Calculated properties

gallium telluride, 2D slab, on the lattice of GaSe
functional: DFT-PBEsol
ionisation energy: 4.36 eV

ordered Sn0.5Ge0.5S2, 2D slab
functional: DFT-PBEsol
ionisation energy: 6.48 eV